First-principles data

| compound | space group | system | theory | remark | result |
|---|---|---|---|---|---|
| La3Al | Pm-3m | - | PET-OMAD-S (machine-learned potential) | - | shear modulus (Hill average) 16.90 GPa; Young's modulus (Hill average) 44.59 GPa; elastic constant C11 62.35 GPa; elastic constant C12 30.48 GPa; elastic constant C44 17.57 GPa; Poisson's ratio (Hill average) 0.319 |
| In4SnO8 | C2/m | - | DD-RSH-CAM | - | computed band gap 4.08 eV |
| Cd5STe4 | I-4 | - | hybrid DFT (HSE06) | without LO-TO splitting | top optical phonon 250 cm-1 |
| AlInSbBi | Pmm2 | under biaxial strain of -0.8% in the (010) plane | PET-OMAD-S+D3(BJ) (machine-learned potential) | - | lowest optical phonon at the zone centre (negative if imaginary) 32.95 cm⁻¹ |